Calculated properties

Compound & Symmetry & Functional & Mean Ba Bader volume [Å^3] & Mean Y Bader volume [Å^3] & Mean Fe Bader volume [Å^3] & Mean O Bader volume [Å^3] \\
\hline
Ba$_{4}$YFe$_{3}$O$_{12}$ & P-1, triclinic & r2SCAN+U & 22.9 & 11.7 & 6.7 & 13.4 \\